Computed values

K2PtCl4 (P4/mmm), Sb substituting for Pt, 25% Sb
functional: PBEsol
remark: doubtful
net magnetic moment of the simulation cell (spin only): 1 μ_B
highest spin moment of any atom: 0.524 μ_B

Eu4ClF7 (P-43m, No. 215)
functional: PBE
remark: doubtful: it includes the strain energy of another functional's geometry
E_mix (ref. EuF2 and EuCl2, both Fm-3m): 69.19 meV per atom